Simulation summary

compound; system; method; remark; result
gas-phase reaction ScCl3(PMe3) → ScCl3 + PMe3; -; a collision-limit estimate on ωB97M(2)//PBE0-D3(BJ); not checked against measurements; "log10 of an upper bound on the high-pressure rate constant in s⁻¹ (200 °C) 1.2; log10 of an upper bound on the high-pressure rate constant in s⁻¹ (300 °C) 4.2; log10 of an upper bound on the high-pressure rate constant in s⁻¹ (400 °C) 6.3"
gas-phase reaction SnMe3(OSiH3) → SnMe3 + OSiH3; -; a collision-limit estimate on ωB97M-V//PBE0-D3(BJ); not checked against measurements; "log10 of an upper bound on the high-pressure rate constant in s⁻¹ (200 °C) -28.9; log10 of an upper bound on the high-pressure rate constant in s⁻¹ (300 °C) -20.6; log10 of an upper bound on the high-pressure rate constant in s⁻¹ (400 °C) -14.8"
the gas-phase reaction Cu(OtBu) → Cu + OtBu; -; a collision-limit estimate on PBE0-D3(BJ); not checked against measurements; "log10 of an upper bound on the high-pressure rate constant in s⁻¹ (200 °C) -9.7; log10 of an upper bound on the high-pressure rate constant in s⁻¹ (300 °C) -5.1; log10 of an upper bound on the high-pressure rate constant in s⁻¹ (400 °C) -1.9"
gas-phase reaction Zr(OMe)3(OiPr) → Zr(OMe)3 + OiPr; -; a collision-limit estimate on PBE0-D3(BJ); not checked against measurements; "log10 of an upper bound on the high-pressure rate constant in s⁻¹ (200 °C) -30.7; log10 of an upper bound on the high-pressure rate constant in s⁻¹ (300 °C) -21.8; log10 of an upper bound on the high-pressure rate constant in s⁻¹ (400 °C) -15.5"
the gas-phase reaction PbH2 → PbH + H; -; a collision-limit estimate on ωB97M(2)//PBE0-D3(BJ); "not checked against measurements; spin-orbit coupling is treated only roughly"; "log10 of an upper bound on the high-pressure rate constant in s⁻¹ (200 °C) -7.2; log10 of an upper bound on the high-pressure rate constant in s⁻¹ (300 °C) -3.2; log10 of an upper bound on the high-pressure rate constant in s⁻¹ (400 °C) -0.4"
gas-phase reaction Sn(SiCl3)Cl3 → SnCl3 + SiCl3; -; a collision-limit estimate on ωB97M-V//PBE0-D3(BJ); not checked against measurements; "log10 of an upper bound on the high-pressure rate constant in s⁻¹ (200 °C) -8.5; log10 of an upper bound on the high-pressure rate constant in s⁻¹ (300 °C) -3.5; log10 of an upper bound on the high-pressure rate constant in s⁻¹ (400 °C) -0.1"
gas-phase reaction GeCl3(OEt) → GeCl2(OEt) + Cl; -; a collision-limit estimate on r2SCAN-D4//PBE0-D3(BJ); not checked against measurements; "log10 of an upper bound on the high-pressure rate constant in s⁻¹ (200 °C) -23.1; log10 of an upper bound on the high-pressure rate constant in s⁻¹ (300 °C) -16.1; log10 of an upper bound on the high-pressure rate constant in s⁻¹ (400 °C) -11.1"
gas-phase reaction WCl5(py) → WCl5 + pyridine; py: pyridine; a collision-limit estimate on ωB97M-V//PBE0-D3(BJ); "not checked against measurements; spin-orbit coupling is treated only roughly"; "log10 of an upper bound on the high-pressure rate constant in s⁻¹ (200 °C) 5.2; log10 of an upper bound on the high-pressure rate constant in s⁻¹ (300 °C) 7.5; log10 of an upper bound on the high-pressure rate constant in s⁻¹ (400 °C) 9.1"
gas-phase reaction [AgI]2 → 2 AgI; -; a collision-limit estimate on CCSD(T)//PBE0-D3(BJ); not checked against measurements; "log10 of an upper bound on the high-pressure rate constant in s⁻¹ (200 °C) -4.4; log10 of an upper bound on the high-pressure rate constant in s⁻¹ (300 °C) -0.6; log10 of an upper bound on the high-pressure rate constant in s⁻¹ (400 °C) 2.0"
gas-phase reaction [Sn(OEt)2]2 → 2 Sn(OEt)2; -; a collision-limit estimate on CCSD(T)//PBE0-D3(BJ); not checked against measurements; "log10 of an upper bound on the high-pressure rate constant in s⁻¹ (200 °C) 0.6; log10 of an upper bound on the high-pressure rate constant in s⁻¹ (300 °C) 4.0; log10 of an upper bound on the high-pressure rate constant in s⁻¹ (400 °C) 6.3"
the gas-phase reaction BMe2(dmp) → BMe2 + dmp; dmp: 3-dimethylaminopropyl; a collision-limit estimate on ωB97M-V//PBE0-D3(BJ); not checked against measurements; "log10 of an upper bound on the high-pressure rate constant in s⁻¹ (200 °C) -31.4; log10 of an upper bound on the high-pressure rate constant in s⁻¹ (300 °C) -21.9; log10 of an upper bound on the high-pressure rate constant in s⁻¹ (400 °C) -15.3"
gas-phase reaction TiCl3(hfac) → TiCl3 + hfac; hfac: hexafluoroacetylacetonato; a collision-limit estimate on ωB97M(2)//PBE0-D3(BJ); not checked against measurements; "log10 of an upper bound on the high-pressure rate constant in s⁻¹ (200 °C) -20.1; log10 of an upper bound on the high-pressure rate constant in s⁻¹ (300 °C) -12.9; log10 of an upper bound on the high-pressure rate constant in s⁻¹ (400 °C) -7.9"
gas-phase reaction AlMe → Al + Me; -; a collision-limit estimate on PBE0-D3(BJ); not checked against measurements; "log10 of an upper bound on the high-pressure rate constant in s⁻¹ (200 °C) -15.8; log10 of an upper bound on the high-pressure rate constant in s⁻¹ (300 °C) -10.2; log10 of an upper bound on the high-pressure rate constant in s⁻¹ (400 °C) -6.3"
gas-phase reaction AlCpCl2 → AlCl2 + Cp; -; a collision-limit estimate on ωB97M-V//PBE0-D3(BJ); not checked against measurements; "log10 of an upper bound on the high-pressure rate constant in s⁻¹ (200 °C) -18.7; log10 of an upper bound on the high-pressure rate constant in s⁻¹ (300 °C) -12.1; log10 of an upper bound on the high-pressure rate constant in s⁻¹ (400 °C) -7.4"
gas-phase reaction SiCp(OMe)3 → Si(OMe)3 + Cp; -; a collision-limit estimate on ωB97M(2)//PBE0-D3(BJ); not checked against measurements; "log10 of an upper bound on the high-pressure rate constant in s⁻¹ (200 °C) -17.4; log10 of an upper bound on the high-pressure rate constant in s⁻¹ (300 °C) -10.9; log10 of an upper bound on the high-pressure rate constant in s⁻¹ (400 °C) -6.3"
the gas-phase reaction MoF5(NiPr2) → MoF5 + NiPr2; -; a collision-limit estimate on PBE0-D3(BJ); not checked against measurements; "log10 of an upper bound on the high-pressure rate constant in s⁻¹ (200 °C) 0.7; log10 of an upper bound on the high-pressure rate constant in s⁻¹ (300 °C) 4.2; log10 of an upper bound on the high-pressure rate constant in s⁻¹ (400 °C) 6.6"
gas-phase reaction SiCl3Br → SiCl3 + Br; -; a collision-limit estimate on ωB97M(2)//PBE0-D3(BJ); not checked against measurements; "log10 of an upper bound on the high-pressure rate constant in s⁻¹ (200 °C) -25.5; log10 of an upper bound on the high-pressure rate constant in s⁻¹ (300 °C) -18.1; log10 of an upper bound on the high-pressure rate constant in s⁻¹ (400 °C) -12.9"
gas-phase reaction TiBr → Ti + Br; -; a collision-limit estimate on PBE0-D3(BJ); "not checked against measurements; a ground state's spin is unsure"; "log10 of an upper bound on the high-pressure rate constant in s⁻¹ (200 °C) -29.1; log10 of an upper bound on the high-pressure rate constant in s⁻¹ (300 °C) -21.5; log10 of an upper bound on the high-pressure rate constant in s⁻¹ (400 °C) -16.1"
gas-phase reaction WCl4(OH)2 → WCl4(OH) + OH; -; a collision-limit estimate on ωB97M(2)//PBE0-D3(BJ); not checked against measurements; "log10 of an upper bound on the high-pressure rate constant in s⁻¹ (200 °C) -13.5; log10 of an upper bound on the high-pressure rate constant in s⁻¹ (300 °C) -7.9; log10 of an upper bound on the high-pressure rate constant in s⁻¹ (400 °C) -4.0"
gas-phase reaction Ru(PhEt)(tBu-dad) → Ru(PhEt) + tBu-dad; PhEt: ethylbenzene, tBu-dad: 1,4-di-tert-butyl-1,4-diazabutadiene; a collision-limit estimate on r2SCAN-D4//PBE0-D3(BJ); "not checked against measurements; the functionals disagree widely; the program warned about an electronic state"; "log10 of an upper bound on the high-pressure rate constant in s⁻¹ (200 °C) -18.0; log10 of an upper bound on the high-pressure rate constant in s⁻¹ (300 °C) -11.1; log10 of an upper bound on the high-pressure rate constant in s⁻¹ (400 °C) -6.2"
gas-phase reaction SiCl(OiPr)3 → Si(OiPr)3 + Cl; -; a collision-limit estimate on ωB97M(2)//PBE0-D3(BJ); not checked against measurements; "log10 of an upper bound on the high-pressure rate constant in s⁻¹ (200 °C) -38.4; log10 of an upper bound on the high-pressure rate constant in s⁻¹ (300 °C) -28.6; log10 of an upper bound on the high-pressure rate constant in s⁻¹ (400 °C) -21.8"
the gas-phase reaction W(CO)5(NH3) → W(CO)5 + NH3; -; a collision-limit estimate on PBE0-D3(BJ); not checked against measurements; "log10 of an upper bound on the high-pressure rate constant in s⁻¹ (200 °C) 2.3; log10 of an upper bound on the high-pressure rate constant in s⁻¹ (300 °C) 5.0; log10 of an upper bound on the high-pressure rate constant in s⁻¹ (400 °C) 6.8"
gas-phase reaction NHBr2 → NBr2 + H; -; a collision-limit estimate on r2SCAN-D4//PBE0-D3(BJ); not checked against measurements; "log10 of an upper bound on the high-pressure rate constant in s⁻¹ (200 °C) -18.7; log10 of an upper bound on the high-pressure rate constant in s⁻¹ (300 °C) -12.5; log10 of an upper bound on the high-pressure rate constant in s⁻¹ (400 °C) -8.2"
the gas-phase reaction SiH3(StBu) → SiH3 + StBu; -; a collision-limit estimate on r2SCAN-D4//PBE0-D3(BJ); not checked against measurements; "log10 of an upper bound on the high-pressure rate constant in s⁻¹ (200 °C) -18.6; log10 of an upper bound on the high-pressure rate constant in s⁻¹ (300 °C) -12.2; log10 of an upper bound on the high-pressure rate constant in s⁻¹ (400 °C) -7.7"
gas-phase reaction Mo(vtms)(CO)5 → Mo(CO)5 + SiMe3(vinyl); vtms: vinyltrimethylsilane; a collision-limit estimate on CCSD(T)//PBE0-D3(BJ); not checked against measurements; "log10 of an upper bound on the high-pressure rate constant in s⁻¹ (200 °C) 5.2; log10 of an upper bound on the high-pressure rate constant in s⁻¹ (300 °C) 7.7; log10 of an upper bound on the high-pressure rate constant in s⁻¹ (400 °C) 9.5"
gas-phase reaction Zr(NMe2)3(acac) → Zr(NMe2)2(acac) + NMe2; acac: acetylacetonato; a collision-limit estimate on ωB97M(2)//PBE0-D3(BJ); not checked against measurements; "log10 of an upper bound on the high-pressure rate constant in s⁻¹ (200 °C) -14.5; log10 of an upper bound on the high-pressure rate constant in s⁻¹ (300 °C) -8.4; log10 of an upper bound on the high-pressure rate constant in s⁻¹ (400 °C) -4.2"
gas-phase reaction GaEt3(PH3) → GaEt3 + PH3; -; a collision-limit estimate on ωB97M(2)//PBE0-D3(BJ); "not checked against measurements; at the collision or kT/h limit"; log10 of an upper bound on the high-pressure rate constant in s⁻¹ (200 °C) 13.0
the gas-phase reaction [ZnClI]2 → 2 ZnClI; -; a collision-limit estimate on ωB97M-V//PBE0-D3(BJ); not checked against measurements; "log10 of an upper bound on the high-pressure rate constant in s⁻¹ (200 °C) 7.5; log10 of an upper bound on the high-pressure rate constant in s⁻¹ (300 °C) 9.2; log10 of an upper bound on the high-pressure rate constant in s⁻¹ (400 °C) 10.4"
the gas-phase reaction [Ca(NH2)2]2 → 2 Ca(NH2)2; -; a collision-limit estimate on ωB97M(2)//PBE0-D3(BJ); not checked against measurements; "log10 of an upper bound on the high-pressure rate constant in s⁻¹ (200 °C) -13.2; log10 of an upper bound on the high-pressure rate constant in s⁻¹ (300 °C) -7.5; log10 of an upper bound on the high-pressure rate constant in s⁻¹ (400 °C) -3.4"
gas-phase reaction NbEtCl4 → NbCl4 + Et; -; a collision-limit estimate on r2SCAN-D4//PBE0-D3(BJ); not checked against measurements; "log10 of an upper bound on the high-pressure rate constant in s⁻¹ (200 °C) 3.4; log10 of an upper bound on the high-pressure rate constant in s⁻¹ (300 °C) 6.2; log10 of an upper bound on the high-pressure rate constant in s⁻¹ (400 °C) 8.1"
gas-phase reaction Ru(PhEt)(C4H6) → Ru(C4H6) + PhEt; C4H6: butadiene, PhEt: ethylbenzene; a collision-limit estimate on r2SCAN-D4//PBE0-D3(BJ); not checked against measurements; "log10 of an upper bound on the high-pressure rate constant in s⁻¹ (200 °C) -14.0; log10 of an upper bound on the high-pressure rate constant in s⁻¹ (300 °C) -8.1; log10 of an upper bound on the high-pressure rate constant in s⁻¹ (400 °C) -3.9"
the gas-phase reaction Ru(vtms)(CO)4 → Ru(vtms)(CO)3 + CO; vtms: vinyltrimethylsilane; a collision-limit estimate on CCSD(T)//PBE0-D3(BJ); not checked against measurements; "log10 of an upper bound on the high-pressure rate constant in s⁻¹ (200 °C) 4.6; log10 of an upper bound on the high-pressure rate constant in s⁻¹ (300 °C) 6.8; log10 of an upper bound on the high-pressure rate constant in s⁻¹ (400 °C) 8.4"